Calculated properties

| Crystal | Symmetry | Theory | Transverse wave speed c_T in a polycrystalline solid [km s⁻¹] | Debye temperature Θ_D from the average sound velocity [K] |
|---|---|---|---|---|
| Mg3BeP2N6 | P1 | PET-OMAD-S (machine-learned potential) | 5.485 | 840.9 |